Simulation summary

| crystal | symmetry | theory | result |
|---|---|---|---|
| BaTaO3 | Pm-3m | PBEsol | product λ⟨ω²⟩ of EPC constant and mean square phonon frequency 435 meV²; logarithmic average phonon frequency ω_log 32.2 meV |
| CaRh6Sb4 | P-6m2 | PBEsol | product λ⟨ω²⟩ of EPC constant and mean square phonon frequency 83 meV²; logarithmic average phonon frequency ω_log 14.3 meV |
| YbCd2 | P63/mmc | PBEsol | product λ⟨ω²⟩ of EPC constant and mean square phonon frequency 21 meV²; logarithmic average phonon frequency ω_log 8.8 meV |
| NbGa3 | I4/mmm | PBEsol | product λ⟨ω²⟩ of EPC constant and mean square phonon frequency 55 meV²; logarithmic average phonon frequency ω_log 18.7 meV |
| Ni5GaAs | P4/mmm | PBEsol | product λ⟨ω²⟩ of EPC constant and mean square phonon frequency 31 meV²; logarithmic average phonon frequency ω_log 16.7 meV |
| LuGaI | P-3m1 | PBEsol | product λ⟨ω²⟩ of EPC constant and mean square phonon frequency 48 meV²; logarithmic average phonon frequency ω_log 12.3 meV |
| Ra3Au2 | R-3m | r2SCAN | product λ⟨ω²⟩ of EPC constant and mean square phonon frequency 5 meV²; r2SCAN logarithmically averaged phonon energy ħω_log 5.3 meV |
| Ra3Au | R-3c | PBEsol | product λ⟨ω²⟩ of EPC constant and mean square phonon frequency 5 meV²; logarithmic average phonon frequency ω_log 4.6 meV |
| La3GaBr3 | Pm-3m | PBEsol | product λ⟨ω²⟩ of EPC constant and mean square phonon frequency 27 meV²; logarithmic average phonon frequency ω_log 11.5 meV |
| Y4GeS3 | R-3m | PBEsol | product λ⟨ω²⟩ of EPC constant and mean square phonon frequency 142 meV²; logarithmic average phonon frequency ω_log 17.3 meV; thermodynamic critical magnetic field at 0 K 0 mT |
| CaZnSi | P63/mmc | PBEsol | product λ⟨ω²⟩ of EPC constant and mean square phonon frequency 76 meV²; logarithmic average phonon frequency ω_log 15.6 meV |
| RhCuH | P4/mmm | PBEsol | product λ⟨ω²⟩ of EPC constant and mean square phonon frequency 510 meV²; logarithmic average phonon frequency ω_log 17.4 meV |
| PtIn2 | Fm-3m | PBEsol | product λ⟨ω²⟩ of EPC constant and mean square phonon frequency 52 meV²; logarithmic average phonon frequency ω_log 10.2 meV |
| NaAuIn2 | Cmcm | PBEsol | product λ⟨ω²⟩ of EPC constant and mean square phonon frequency 45 meV²; logarithmic average phonon frequency ω_log 8.5 meV |
| CaAu | Cmcm | PBEsol | product λ⟨ω²⟩ of EPC constant and mean square phonon frequency 51 meV²; logarithmic average phonon frequency ω_log 9.0 meV |
| CaMg2Au | Cmcm | PBEsol | product λ⟨ω²⟩ of EPC constant and mean square phonon frequency 80 meV²; logarithmic average phonon frequency ω_log 13.7 meV |
| beta-WP2 | - | PBEsol | product λ⟨ω²⟩ of EPC constant and mean square phonon frequency 205 meV²; logarithmic average phonon frequency ω_log 25.5 meV |
| WAlB | Cmcm | PBEsol | product λ⟨ω²⟩ of EPC constant and mean square phonon frequency 343 meV²; logarithmic average phonon frequency ω_log 23.9 meV; thermodynamic critical magnetic field at 0 K 0 mT |
| Ac4Bi3Po | I4/mmm | PBEsol | product λ⟨ω²⟩ of EPC constant and mean square phonon frequency 19 meV²; logarithmic average phonon frequency ω_log 8.8 meV |
| 312 MAX phase Ti3GeC2 | - | PBEsol | product λ⟨ω²⟩ of EPC constant and mean square phonon frequency 462 meV²; logarithmic average phonon frequency ω_log 31.5 meV |
| Mg2Cd | Cmcm | PBEsol | product λ⟨ω²⟩ of EPC constant and mean square phonon frequency 93 meV²; logarithmic average phonon frequency ω_log 13.2 meV |